Computed values

| crystal | system | theory | remark | activation barrier for ferroelectric switching [meV per formula unit] |
|---|---|---|---|---|
| wurtzite GaN with Gd on 8.33% of the cation sites | (0001) film at 0% biaxial strain, one quasi-random Ga44Gd4N48 cell, lowest unconstrained path found for polarization reversal in 48 formula units | DFT (PBEsol) | not checked against measurements | 94.1 |